First-principles data

According to r²SCAN+rVV10, orthorhombic calcium indium nitride (Ca2InN) (space group Cmcm) has a density of 4.01 g/cm³, an energy above competing phases of -10 meV/atom, a cohesive energy of 3.84 eV/atom and a states at Fermi level of 0.28 per eV per atom. Experimentally, Ca2InN (orthorhombic) has a density of 3.915 g/cm³ (single crystal, 160 K, X-ray density from lattice parameters).
According to r2SCAN meta-GGA, monoclinic neodymium tantalum oxide (NdTa3O9) (space group P21/m) has a bulk modulus of 146 GPa.